Computed values

Q: What does rVV10 give for O₃Pb₄S (Pm)?
A: The hole effective mass m_h* harmonically averaged over directions is 1.455 m₀ and the highest Γ-point phonon frequency of the simulation cell is 384.7 cm^-1.

Task: estimate the GGA-PBEsol result for AlCd₂LiSe₄ (I4̄) (at 8 GPa) (remark: without LO-TO splitting).
Answer: ω_max(Γ) 495 cm^-1

Task: estimate the r²SCAN result for ordered BeTe₀.₇₅Se₀.₂₅ (Amm2) (+1% biaxial strain in the (010) plane).
Answer: cell volume per atom 23 A^3/atom

Task: estimate the HSE result for GaHfNi₆ (P4/mmm).
Answer: formation energy from the elements -0.4 eV per atom

Task: estimate the PET-OMAD-S (machine-learned potential) result for AgAl₂LiSe₃Te (P1).
Answer: K_0 44 GPa

Q: What does r²SCAN give for ordered Hg₀.₅Zn₀.₅S (Pna2₁)?
A: The cell volume per atom is 23 A^3/atom.

Task: estimate the r²SCAN result for Hg₂MgO₆Zn₃ (Pm).
Answer: highest Γ-point phonon frequency of the simulation cell 682.2 cm^-1 and formation energy referenced to the R3̄m phases of Zn₂HgO₃ and Mg₂HgO₃ -0.877 meV/atom

Task: estimate the HSE result for S₂SeY₂ (Immm) (+4.5% shear strain between [010] and [100]).
Answer: computed E_g (direct) 3.147 eV

Q: What does PET-OMat-S (machine-learned potential) give for Zr2PtSi2 (P4/mbm)?
A: The cell volume per atom is 17 A^3/atom.

Q: What does GGA-PBEsol give for AlMg₂Y₃ (P3̄m1) (on the lattice of Mg2Y3In)?
A: The bulk resistivity at room temperature is 52 μΩ cm.

Task: estimate the LDA (VWN) result for AuPt₄ (I4/m).
Answer: density of states within about 0.2 eV of the Fermi energy 1.458 states/eV per atom

Q: What does TM give for SnZr₂ (I4/mcm)?
A: The density of states within about 0.2 eV of the Fermi energy is 0.504 states/eV per atom.